- Sb4S3SeTe2, two-dimensional (2D) nanosheet: PBEsol a-axis length 4.015 angstrom, unit-cell edge length b 6.941 angstrom, mean NN distance 2.766 angstrom, vertical height h between the lowest and highest atoms 6.946 angstrom, min. S–1NN distance 2.643 angstrom, longest S–neighbour distance in the first coordination sphere 2.993 angstrom